[r²SCAN+rVV10] hydroxylated hexagonal La2O3(0001), with 10.0 OH per nm², band of the O-H stretch of weakly hydrogen-bonded OH bonded to three La (the lower in wavenumber of 2 such; one mode per cell) at the reacting site before the step O-H* + MoO2Cl2 → O-MoO2Cl* + HCl, 1.2 nm² cell (remark: such values missed their lab check in r2SCAN+rVV10; one of several forms of this termination): harmonic wavenumber = 3719 cm-1, harmonic wavenumber ν̃ of the deuterated analogue (D instead of H) = 2706 cm-1
[rev-vdW-DF2] low-cristobalite SiO2(101) (single-silanol coverage: 4.9 nm⁻²), band of the O-H stretch of OH bonded to Si (one mode per cell) at the reacting site before the step Zr-O-H* + HfCl4 → Zr-O-HfCl3* + HCl (earlier: ZrCl4 binds at O-H and loses Cl as HCl, then H2O replaces the grafted group's Cl with OH, releasing HCl (three times)), in-plane cell area of 1.6 nm² (remark: such values missed their lab check in r2SCAN+rVV10): harmonic wavenumber = 3653 cm-1
[GGA-PBEsol] amorphous HfO2 with 6.7 OH per nm², band of the Hf-Cl stretch of Cl bonded to Hf (mixed with the antisymmetric Hf-O stretch of OH bonded to two Hf; the higher in wavenumber of 2 such; one mode per cell) at the reacting site after the step O-HfCl3* + H2O → O-HfCl2(OH)* + HCl (earlier: HfCl4 binds at O-H and loses Cl as HCl), 1.2 nm² cell (remark: such values missed their lab check in r2SCAN+rVV10; one small patch, and a learned potential made the glass; the product may have lower forms; less sure, as it couples to atoms that were held): harmonic wavenumber = 355 cm-1
[r²SCAN+rVV10] otherwise H-covered Si(111), band of the Si-B stretch of BH3 bonded to Si (one mode per cell) at the reacting site after the step B2H6(g) → BH3* + BH3(g) (at two neighbouring top atoms (bare Si and bare Si)), 1.2 nm² cell (remark: the product may have lower forms): harmonic wavenumber = 531 cm-1, harmonic wavenumber ν̃ of the deuterated analogue (D instead of H) = 509 cm-1
[GGA-PBEsol] β-Si3N4(0001) with 6.0 NH2/nm² and 6.0 NH/nm², band of the antisymmetric N-H stretch of hydrogen-bonded NH2 bonded to Si (one mode per cell) at the reacting site after the step Ru(chd)(CO)3 → Ru(chd)(CO)2* + CO (chd = 1,3-cyclohexadiene), in-plane cell area of 1.5 nm² (remark: such values missed their lab check in r2SCAN+rVV10; the product may have lower forms): harmonic wavenumber = 3518 cm-1
[r²SCAN+rVV10] amorphous InGaZnO4 slab bearing 6.9 OH per square nanometer of surface, band of the antisymmetric W-O stretch of O bonded to Ga and W (mixed with the Ga-O stretch of O bonded to Ga and W; one mode per cell) at the reacting site after the step O-H* + O-WF5* → (O)2WF4* + HF (earlier: WF6 binds at O-H and loses F as HF), in-plane cell area of 1.2 nm² (remark: such values missed their lab check in r2SCAN+rVV10; one small patch, and a learned potential made the glass; the product may have lower forms): harmonic wavenumber = 808 cm-1, harmonic wavenumber ν̃ of the deuterated analogue (D instead of H) = 808 cm-1
[r²SCAN] diamond-cubic Ge in Fd-3m, Si on Ge's site next to interstitial F, at the measured lattice, charge +1, C1 symmetry, local vibrational mode: the 4th highest of 4: harmonic wavenumber = 330 cm-1, harmonic frequency with the defect's ²⁸Si replaced by ³⁰Si = 325 cm-1